## Ca3Mg2Ga (Cmmm)
r²SCAN results
DOS at E<sub>F</sub>: 0.61 per eV per atom

## BaMg<sub>2</sub>Au<sub>2</sub>Sn<sub>2</sub> (R-3m)
r²SCAN results
DOS at E<sub>F</sub>: 0.26 per eV per atom

## La<sub>4</sub>Cu<sub>3</sub>Ag (Pmm2)
r²SCAN results
DOS at E<sub>F</sub>: 0.76 per eV per atom

## Mg<sub>3</sub>ZrCu<sub>4</sub> (R-3m)
r²SCAN results
DOS at E<sub>F</sub>: 0.40 per eV per atom

## TaCoPd (Cmcm)
r²SCAN results
DOS at E<sub>F</sub>: 0.46 per eV per atom

## Ca3PdGa2 (Pnma)
r²SCAN results
DOS at E<sub>F</sub>: 0.64 per eV per atom

## Sc<sub>2</sub>ZnIn<sub>5</sub> (Amm2)
r²SCAN results
DOS at E<sub>F</sub>: 0.42 per eV per atom

## La<sub>2</sub>Au<sub>4</sub>ZnSi<sub>3</sub> (P-4m2)
r²SCAN results
DOS at E<sub>F</sub>: 0.36 per eV per atom